compound  space group  system  functional  remark  result
gas-phase reaction Hf(CH3)2Cp2 + SiF(OH)(OSiH3)2 → Hf(OSiF(OSiH3)2)(CH3)Cp2 + CH4  -  second reactant: a molecular model of a silanol beside a fluoride; surface modeled: silica  transition-state theory with Eckart tunneling on r2SCAN-D4//ωB97X-D3(BJ)  not checked against measurements; overstated, as the saddle lies below the reactants  log10 of the rate constant in cm³ molecule⁻¹ s⁻¹ (100 °C, high-pressure limit) -18.8; log10 of the rate constant in cm³ molecule⁻¹ s⁻¹ (200 °C, high-pressure limit) -18.7; log10 of the rate constant in cm³ molecule⁻¹ s⁻¹ (300 °C, high-pressure limit) -18.6; log10 of the rate constant in cm³ molecule⁻¹ s⁻¹ (400 °C, high-pressure limit) -18.6
gaseous SiCl2(NiPr2)  -  name: dichloro(diisopropylamido)silicon  ωB97M-V//ωB97X-D3(BJ)  -  Si 3p share of the orbital emptied by vertical ionization 29 %; Si 3s share of the orbital emptied by vertical ionization 23 %; Cl 3p share of the orbital emptied by vertical ionization 20 %; N 2p share of the orbital emptied by vertical ionization 19 %; share of the orbital emptied by vertical ionization that lies outside the free atoms' occupied shells 5 %; root-mean-square radius of the orbital emptied by vertical ionization 1.9 Å
single Ru adatom at the triangular-microfacet B-type step edge of Ru(0001), In-substituted at every third edge site  -  -  transition-state theory on RPBE with PBEsol's prefactor  the same calculation in r2SCAN+rVV10 missed its lab check on barriers; the adatom is metastable, as it's lower once it enters or rearranges the surface; functionals disagree on its spin; the added element's arrangement is assumed  rate per path of hopping on the terrace (25 °C) 0.29 s⁻¹; rate per path of hopping on the terrace (100 °C) 120 s⁻¹; rate per path of hopping on the terrace (250 °C) 120000 s⁻¹; rate per path of hopping on the terrace (400 °C) 5.6e+06 s⁻¹
three-Ga-backed N dangling-bond trap near Si<sub>3</sub>N<sub>4</sub> on polar-face GaN  -  0.9 Å into the GaN from interface 2, the N face, (000-1), of GaN against Si3N4, total charge 0, reaction: N• + H2 → N-H + H  DFT (r2SCAN)  one path at one site in one model; the released atom ends up bonded, not free; the start is hardly a minimum; not checked against measurements  energy of the initial state relative to the neutral dangling bond alone and H2 in the gas 0.78 eV
amorphous InGaZnO4 with 6.9 OH groups/nm²  -  C atom (in CO; bonded to O, and to O and In of the surface) of reacted CO (turned into CHO2 (with OH from the slab, on In and Zn)), coverage 0.86 per nm²  PBEsol ΔSCF on r2SCAN+rVV10 geometries  its lab check passed, but had no case like this; one small patch, and a learned potential made the glass; the surface is metastable, as it has a lower form; other products may be lower; less sure, as electrons probably drifted into a level that the hole pulls down  core-level C 1s binding energy (from the vacuum level of the adsorbate-free surface, calibrated to one measured line) 292.79 eV
isolated neutral Zr–Hg diatomic system  -  lowest electronic state found, relative to the separate atoms  scalar-relativistic Hartree-Fock  not checked against measurements  interaction energy (2.4 Å apart) 1.538 eV; interaction energy (2.6 Å apart) 0.695 eV; interaction energy (2.8 Å apart) 0.296 eV
Nb-for-Hf substitution in the amorphous HfO2 layer of an Ru(0001)-electrode stack  -  2.5 Å from the electrode's outer plane at interface 1, at a site bonded to 5 O + 3 Ru, 10.5×10¹³ per cm²  hybrid DFT (HSE06)  one site in one model; run without spin  number of Bader electrons that the electrode gains from the defect 0.02; Bader charge of the Nb atom 2.35 e
hydroxylated monoclinic HfO2(-111), with 2.3 terminal OH and 2.3 bridging OH per nm²  -  surface O atom (bonded to 3 Hf, and to Ru of the adsorbate; 1.3 Å below the adsorbate-free surface's top heavy atom) beside intact adsorbed RuO4, coverage 0.76 per nm²  r2SCAN on r2SCAN+rVV10 geometries  -  Bader charge of O (ground state) -1.18 e; Bader charge of O (with the core hole, counting its charge) -0.79 e
hexagonal wurtzite GaN containing scandium on 33.3% of cation sites, arranged as whole columns along [0001]  -  stress-free, Ga32Sc16N48 cell  DFT (r2SCAN)  not checked against measurements  static permittivity perpendicular to c (at fixed strain) 10.76; static permittivity along c (at fixed strain) 12.73
GaN(10-10) surface with every top-layer Ga capped by one NH2 and every top-layer N capped by one H  -  reaction N-H* + MoO2Cl2 → N-MoO2Cl* + HCl (first ligand exchange), 0.99 nm² cell  r2SCAN+rVV10  not checked against measurements  adsorption energy before reaction (negative if bound) -1.74 eV; reaction energy (from the separated reactants to the separated products) -0.18 eV; reaction energy (from the separated reactants to the separated products, at the best site found) -0.52 eV; reaction energy (from the separated reactants to the adsorbed products, before desorption) -1.72 eV; desorption energy of the gaseous product 1.54 eV
transition state of the gas-phase oxygen transfer Co(CO)3 + N2O → CoO(CO)3 + N2  -  doublet path, step 1 of 2  ωB97X-D3(BJ)  spin-contaminated  N-O distance (bond that the reaction breaks) 1.33 Å; N-O Mayer bond order (bond that the reaction breaks) 1.15; Co-O distance (bond that the reaction forms) 2.03 Å; Co-O Mayer bond order (bond that the reaction forms) 0.49
Si0.5Ge0.5(100)-(2×1), with one H on each dimer atom  -  etch step F2(g) → F (on a further Si) + F (on the site's own Si and its neighbour Ge), with the surface's Si-Ge (the named bond) parted (the first reaction of F2 near the Si-Ge dimer bond of (*Ge)(*GeH)(*Si)SiH), at a site where one Si atom starts bonded to H at 1.49, Si at 2.36, Ge at 2.40, Ge at 2.45 Å, 1.22 nm² cell  r2SCAN+rVV10  one random arrangement of the alloy  zero-point correction to the reaction energy (from the separated reactants to the product) 0.06 eV
gas-phase reaction YCp3(OMe2) → YCp3 + Me2O  -  -  CCSD(T)//PBE0-D3(BJ)  not checked against measurements  bond dissociation enthalpy at 298 K 54.7 kJ/mol
(Zn, Ti)-codoped w-GaN with Zn on 8.33% and Ti on 8.33% of cation sites  -  (0001) film at -2% biaxial strain, one quasi-random Ga40Zn4Ti4N48 cell  r2SCAN+rVV10  not checked against measurements  electromechanical coupling kt² 0.9 %
the gas-phase ligand exchange TaBr5 + Si2H6 → TaHBr4 + SiH3SiH2Br  -  -  CCSD(T)//ωB97X-D3(BJ)  not checked against measurements  reaction enthalpy at 298 K 31.3 kJ/mol
Ta  Im-3m  in shear on (001) along [100], other stresses relaxed  DFT (r2SCAN)  -  true shear stress (at 21% shear strain) 13.2 GPa; true shear stress (at 21.9% shear strain) 13.5 GPa; true shear stress (at 22.3% shear strain) 13.4 GPa
gas-phase reaction e + SBr → S⁺ + Br + 2e  -  -  B2GP-PLYP-D3(BJ)//ωB97X-D3(BJ)  not checked against measurements  thermochemical threshold energy at 0 K 12.66 eV
amorphous Ta2O5 with 4.7 OH per nm²  -  reaction O-H* + MoO2Cl2 → O-MoOCl2(OH)* at a full inhibitor layer of butylphosphonic acid (bound by BuPO3H2 + OH* → PC4H10O3* + H2O; 4.7 per nm²), less one molecule per cell,, 1.27 nm² cell, gas at 10 Pa  transition-state theory on ωB97M-V//r2SCAN+rVV10  not checked against measurements; a surface atom is drawn up, over an unknown barrier; an unconfirmed saddle; one patch of a glass that a learned potential made; the product can fall back, so it assumes a further step that takes 1 s; the reference layer relaxed to a lower form; the slab has a lower form; with estimated vibrations  log10 of the net rate per site in s⁻¹, ignoring competing reactions (250 °C) -15.7; log10 of the net rate per site in s⁻¹, ignoring competing reactions (400 °C) -15.3; log10 of the net rate per site in s⁻¹, ignoring competing reactions (550 °C) -15.0
gas-phase electron-impact dissociative ionization e + RuBr2(CO)3 → RuBr2(CO)2⁺ + CO + 2e  -  -  ωB97M-V//ωB97X-D3(BJ)  not checked against measurements; a ground state's spin is unsure  thermochemical threshold energy at 0 K 10.29 eV
Si-doped wurtzite Al0.75Sc0.25N with Si on 18.8% of cation sites and charge-compensating vacancies on 6.25% of cation sites  -  stress-free, one quasi-random Al24Sc12Si9N48 cell  DFT-PBEsol  the same calculation in r2SCAN+rVV10 missed its lab check  optical permittivity perpendicular to c 5.29; optical permittivity along c 5.58
the gas-phase dissociation [CuBr]2 → CuBr + CuBr  -  -  B2GP-PLYP-D3(BJ)//ωB97X-D3(BJ)  not checked against measurements  bond dissociation energy at 0 K 2.36 eV
hcp Ru(0001) / 4 atomic planes of fcc Ir(111) / hcp Ru(0001) junction  -  listed from the bottom up, strained by up to 0.4%, close-packed rows parallel  DFT (r2SCAN)  an idealized interface  interlayer spacing (between the Ir and the upper Ru) 2.17 Å; shortest Ir-Ru distance (between the Ir and the upper Ru) 2.68 Å
reaction CuCl* → Cu* + Cl* on Al-terminated θ-CuAl2(001) precovered with 15.7 Al per nm²  -  1.46 nm² cell  RPBE//rev-vdW-DF2  the surface itself rearranges  energy of the transition state relative to the gas-phase reactant -2.73 eV
bare (110) surface of rutile TiO2  -  ligand transfer O* + Hacac → O-H* + acac*, which hands acac to a top Ti atom (originally bonded to 5 O), 1.15 nm² cell  r2SCAN+rVV10  sensitive to the slab's thickness  zero-point correction to the activation barrier (from the adsorbed state) -0.06 eV; zero-point correction to the transition-state energy (relative to the separated reactants) -0.05 eV; zero-point correction to the adsorption energy before reaction 0.01 eV; zero-point correction to the reaction energy (from the separated reactants to the product) -0.01 eV